NiNaAsO4 [R-3], nitrogen on the oxygen site (N_O) (3-fold site), 1 of 24 replaced by EV93 → total magnetization of the cell 10.99 μ_B, largest single-site spin moment (m_max) 1.617 μ_B
Al2NiSr(11-20) [R-3m], t_film = 6.3 Å by DFT (r2SCAN) (remark: doubtful) → mean density of states in a window of roughly ±0.2 eV centred on E_F 0.751 states/eV per atom